{"compound": "TaHfCN", "space_group": "R3m", "method": "MACE-MPA-0 (machine-learned potential)", "ΔH_f [eV atom⁻¹]": -1.19}
{"compound": "ZrTiH4", "space_group": "C2/m", "method": "MACE-MPA-0 (machine-learned potential)", "remark": "doubtful", "V/N [Å³ per atom]": 8.3}